Calculated properties

RPBE run on bcc W (perfect crystal), pulled normal to (112) at 0 K with the lateral lattice held and no shear, in its smallest cell, which allows no slip, tension positive finished: normal stress under 0% tensile strain = -0.2 GPa, normal stress under 3% tensile strain = 12.7 GPa, normal stress under 6% tensile strain = 22.7 GPa, normal stress under 9% tensile strain = 30.6 GPa, normal stress under 12% tensile strain = 35.9 GPa, normal stress under 15% tensile strain = 39.4 GPa
r2SCAN ΔSCF on r2SCAN+rVV10 geometries run on Ru(0001) slab with H adatoms in threefold fcc sites at full monolayer coverage, N atom (bonded to 2 H and C, and to Ru of the surface; donating an H bond to O) of intact adsorbed (3-aminopropyl)triethoxysilane, coverage 0.63 per nm² (remark: not checked against measurements; at best metastable, as a reacted form is lower) finished: core-level N 1s binding-energy shift (relative to N bonded to 2 H and C in gaseous APTES, after adding the adsorbate-free surface's work function) = -0.46 eV, initial-state part of the N 1s shift (relative to N bonded to 2 H and C in gaseous APTES, after adding the adsorbate-free surface's work function) = 2.47 eV, final-state (screening) part of the N 1s shift (relative to N bonded to 2 H and C in gaseous APTES, after adding the adsorbate-free surface's work function) = -2.93 eV
optB88-vdW//rev-vdW-DF2 run on the reaction Cu(P(CH3)3)Cp(g) + 1/6 (CH3)3CNH2(g) → Cu(s) + CpH(g) + P(CH3)3(g) + 1/6 CH3CCH(g) + 1/6 HCN(g) (remark: this method missed its lab check, putting depositions too far uphill) finished: ZPE-uncorrected reaction energy (electronic energies only) = 0.50 eV, reaction free energy at 200 °C with each gas at 1 bar = -0.39 eV, reaction free energy at 300 °C with each gas at 1 bar = -0.55 eV, reaction free energy at 400 °C with each gas at 1 bar = -0.70 eV
PBEsol on r2SCAN geometries run on Mo(110)/m-HfO2(010)/Mo(110) MIM structure with 5.6 added oxygen atoms per nm², O vacancy (4.4 Å into the monoclinic HfO2(010) from the electrode's outer plane; nearest its centre are Hf at 2.1 Å, Hf at 2.1 Å and Hf at 2.2 Å) in a stack (remark: atoms' shifts narrowly missed their lab check; one small model of the interface) finished: mean defect-induced chemical shift of the oxygen 1s binding energy (initial state, 3 atoms at 2.6 Å from the defect centre) = 0.12 eV, mean defect-induced chemical shift of the oxygen 1s binding energy (initial state, 2 atoms at 2.9 Å from the defect centre) = 0.02 eV, defect-induced initial-state ΔE_B(O 1s) for one atom at a distance of 3.0 Å from the defect center = 0.01 eV, defect-induced initial-state ΔE_B(O 1s) for one atom at a distance of 3.4 Å from the defect center = 0.00 eV, defect-induced initial-state ΔE_B(O 1s) for one atom at a distance of 3.5 Å from the defect center = -0.03 eV, mean defect-induced chemical shift of the oxygen 1s binding energy (initial state, 2 atoms at 3.6 Å from the defect centre) = 0.00 eV